DFT results

Ta2SiC (P6_3/mmc) by G₀W₀@r2SCAN → G0W0 electron lifetime at 2 eV 11.2 fs, inelastic mean free path of electrons at 2 eV from one-shot GW 6.5 nm, inelastic mean free path of electrons at 5 eV from one-shot GW 1.0 nm, inelastic lifetime τ of 2 eV holes in the G0W0 approximation 9.0 fs, hole IMFP at 2 eV (G0W0) 5.3 nm
Y3PdO (Cmcm) by DFT-r2SCAN → calculated density 6.22 g cm⁻³, decomposition energy (negative if stable) 59 meV atom⁻¹, cohesive energy 5.47 eV per atom, electronic density of states at the Fermi level N(E_F) 0.73 per eV per atom
A15 Mo3Ge (Pm-3n) by DFT-r2SCAN → degree of cancellation of the positive thermal expansivity contribution by negative-γ phonon modes at T = 300 K (r2SCAN meta-GGA) 0.00 %, α_V/3 at 300 K (r2SCAN, full QHA) 6.6 ppm/K, (∂P/∂T)_V (high-T limit, r2SCAN) 5.09 MPa/K
β-NiC2O4 by Boltzmann equation in r2SCAN+U (remark: without scattering by spins) → κ_L,max/κ_L,min at 300 K from the r²SCAN+U phonon BTE 2.59, smallest principal value of the lattice thermal conductivity tensor at 300 K from the Boltzmann transport equation with r²SCAN+U 5.07 W m⁻¹ K⁻¹, isotropically averaged lattice contribution to the thermal conductivity at 300 K (DFT+U, r2SCAN functional) 8.06 W m⁻¹ K⁻¹
HgZn2Te3 (Cc) by G0W0 with spin-orbit coupling → calculated bandgap energy 1.30 eV
Li2InAlTe4 (I-4) by DFT-r2SCAN → average volume per atom 31.8 Å3/atom
NbPdSi (Pnma), (112) surface by DFT-r2SCAN → surface energy 2.07 J m⁻²
Hf2Si (I4/mcm) by r2SCAN, for the best-conducting or the mean polarisation (remark: above a zero of ε1 at 2.21 eV that is too damped to count) → lowest plasmon energy ħω_p (highest-conductivity or averaged polarization) 18.76 eV
Al, (110) facet by DFT-r2SCAN → surface energy 1.14 J m⁻²; vs lab value: Al (fcc, Fm-3m): mean surface energy 1.14 J/m²
Ca3Al2N4 (C2/c) by DFT-HSE06 → calculated bandgap energy 3.76 eV
h-YInO3 by r2SCAN+rVV10, averaged at 300 K → direction-averaged hole mass 2.48 mₑ
KTbGeS4 (P2_1) by DFT-HSE06 → highest Γ-point phonon frequency without LO–TO splitting (HSE06) 429 1/cm, Raman scattering efficiency of the strongest peak above 50 cm⁻¹ (HSE06) 465.1 10⁻⁹ per cm and steradian, HSE06 Raman efficiency summed over all non-longitudinal modes above 50 cm⁻¹ 1446.1 10⁻⁹ per cm and steradian, area of the most intense Raman band as a percentage of the total spectral area (HSE06) 32 %, ω of the strongest Raman mode in HSE06 382 1/cm
In2Te2S (Cc), temperature: 300 by r2SCAN+rVV10 → highest principal lattice thermal conductivity (LTC) at 300 K from an r2SCAN phonon BTE calculation 2.92 W m⁻¹ K⁻¹, isotopically pure average lattice thermal conductivity at 300 K (r2SCAN, BTE) 2.29 W m⁻¹ K⁻¹, Γ_4ph/Γ_total of heat-carrying phonons at 300 K (r2SCAN, BTE) 14.1 %, phonon MFP at 50% of cumulative κ_L at 300 K from the Boltzmann transport equation with r2SCAN 55.9 nm, r2SCAN phonon thermal conductivity in the a direction at 300 K from Boltzmann transport theory 2.61 W m⁻¹ K⁻¹, BTE-calculated b-direction phonon thermal conductivity κ_ph at 300 K in r2SCAN 1.73 W m⁻¹ K⁻¹
Na5ReO6 (C2/m) by a photodiode's simulation (drift-diffusion, with HSE06's gap and AMSET on r2SCAN's bands) → photodiode cut-off frequency 0.17 GHz, bandwidth-efficiency product 0.17 GHz, J_sat 13.0 A/cm², quantum efficiency under 248 nm illumination 100 %
Na3WO3F3 (R3) by DFT-HSE06 → ΔH_f -2.56 eV per atom
AgZn2InTe4 (I-4) by DFT-HSE06 → ΔH_f -0.51 eV per atom
BaMg10Ag2 (Fmmm) by DFT-r2SCAN → modulus of rigidity (G) 16 GPa, modulus of elasticity 42 GPa
ThIr2Si2 (P4/nmm), (102) facet by DFT-r2SCAN → workfunction 4.48 eV
Cu2Al2SeS3 (C2), temperature: 300 by Boltzmann equation in the hybrid HSE06 → direction-averaged lattice thermal conductivity κ_lat at 300 K from the HSE06 phonon BTE 5.57 W m⁻¹ K⁻¹, phonon thermal conductivity κ_ph in the direction where it is lowest, from the Boltzmann equation with HSE06 at 300 K 5.26 W m⁻¹ K⁻¹, max/min LTC anisotropy at 300 K (DFT-HSE06 + BTE) 1.10, average phonon linewidth-to-frequency ratio at 300 K from the Boltzmann transport equation with HSE06 2.62 %, relative coherence contribution to the lattice thermal conductivity at 300 K (BTE, HSE06) 2.10 %
Aurivillius-phase BaBi2Ta2O9 (I4/mmm) by DFT-r2SCAN → ΔH_f -2.56 eV per atom
SrMg2Zn3 (P6/mmm) by DFT-r2SCAN → calculated density 4.33 g cm⁻³, decomposition energy (negative if stable) 40 meV atom⁻¹, cohesive energy 1.76 eV per atom, electronic density of states at the Fermi level N(E_F) 0.41 per eV per atom
crednerite (CuMnO2) by DFT-HSE06 → Λ at κ_cum/κ_L = 0.5 (HSE06 phonon BTE, 300 K) 93.7 nm, τ_4ph⁻¹/τ_tot⁻¹ for heat-carrying phonons at T = 300 K (HSE06, Boltzmann equation) 13.1 %
Sb4S3 (Pnma) by r2SCAN+D4 → calculated density 4.46 g cm⁻³, decomposition energy (negative if stable) 78 meV atom⁻¹
CoGe2 (Fm-3m) by DFT-r2SCAN → phonon-limited resistivity at 300 K along the most conductive direction (r2SCAN, with any spin-orbit correction) 19.07 μΩ cm
Mg2CdZnS4 (Pmn2_1), (110) facet by r2SCAN+rVV10 → surface energy 0.66 J m⁻²
Zr2PdSb3 (P-4m2) by rev-vdW-DF2 → calculated bandgap energy 0.00 eV
TaCoNi2 (Amm2) by DFT-r2SCAN → net spin moment 0.00 μB/atom
Tb3MgCd2 (Cmmm) by DFT-r2SCAN → ΔH_f -0.30 eV per atom
Al5Sb3Te3 (Pmm2) by DFT-r2SCAN → ΔH_f -0.39 eV per atom
LiPd2In4 (P4/mmm) by DFT-r2SCAN → modulus of rigidity (G) 34 GPa, modulus of elasticity 91 GPa
Ca2Pd2Ge (Fdd2) by DFT-PBEsol → smallest principal value of the phonon-limited resistivity tensor at 300 K 37.29 μΩ cm, maximum-to-minimum directional resistivity ratio 4.22, phonon-limited electrical resistivity at 77 K from the Ziman formula 11.15 μΩ cm, phonon-limited temperature coefficient of resistivity α (300 K) 0.350 % per K, Drude scattering time τ at 300 K 19.0 fs, plasma frequency (PBEsol) 2.10 eV
Mg4P6N12S (I-43m) by DFT-r2SCAN → ΔH_f -1.02 eV per atom